Computed values

crystal  symmetry  method  result  measured
lithium metaborate (LiBO2)  R-3m  r2SCANh  ΔE_f -2.32 eV per atom  LiBO2 (monoclinic, P21/c): formation enthalpy = -1018 kJ/mol
potassium calcium trifluoride (KCaF3)  R3c  DD-r2SCANH  DD-r2SCANH minimum direct gap minus fundamental gap 0.04 eV  -